Formula  Space group  Case  Method  Result  experiment
GaAl₂BP₄  R3m, No. 160  -  HSE12  calculated smallest direct gap 1.998 eV  -
Lu2CCl2  R-3m  at 1.5 GPa  r²SCAN+rVV10  calculated smallest direct gap 1.283 eV  -
SrPb₃S₄  R3̄m, No. 166  +1% uniaxial strain along [1-100]  r²SCAN+rVV10  calculated smallest direct gap 1.153 eV  -
CaBi2ZrO6  R3  at 6 GPa  WC  calculated smallest direct gap 3.211 eV  -
Sr₂IrH₅  I4mm, No. 107  +3.6% uniaxial strain along [001]  DD-RSH-CAM  calculated smallest direct gap 1.729 eV  -
PbCO2Cl  C2/m  -  TPSSh  calculated smallest direct gap 4.045 eV  -
Al2AsSb  R3m  +1% uniaxial strain along [11-20], other dimensions held  HSE  calculated smallest direct gap 1.066 eV  -
CdO (cadmium(II) oxide)  R3m, No. 160  -2% uniaxial strain along [0001]  HSE  calculated smallest direct gap 1.076 eV; energy relative to the unstrained cell 1.378 meV/atom; uniaxial stress, positive in tension -1.292 GPa  unstrained CdO (Fm-3m): smallest direct gap = 2.2 eV
Al2GaB2P5  Cm  -  DSH  calculated smallest direct gap 1.223 eV  -
Zn₂Hg₂SSeTe₂  Cmm2, No. 35  -  HSE  calculated smallest direct gap 0.692 eV  -
YAuSTe  R3̄m, No. 166  -  HSE06+D3(BJ)  calculated smallest direct gap 0.560 eV  -
LuGaAl₂O₆  R3m, No. 160  -  HISS  calculated smallest direct gap 5.686 eV  -